Y2Sc4C3S3 (C2/c); r2SCAN; field gradient Vzz (Y) -1.59 ×10²¹ V/m²; field gradient's asymmetry (Y) 0.49
rhombohedral YBaTe2 (R3m, No. 160); r²SCAN+rVV10; mean Bader basin volume (Ba) 30.9 Å³; mean Bader basin volume (Y) 17.4 Å³; mean Bader basin volume (Te) 45.7 Å³
LaPdZn2Si (Imm2); r2SCAN; reflectance (450 nm) 46 %; reflectance (550 nm) 51 %; reflectance (633 nm) 56 %; reflectance (650 nm) 58 %
antiperovskite Sr3PN (Pm-3m, No. 221); r²SCAN+rVV10; mean Bader basin volume (Sr) 20.0 Å³; mean Bader basin volume (P) 48.1 Å³; mean Bader basin volume (N) 19.1 Å³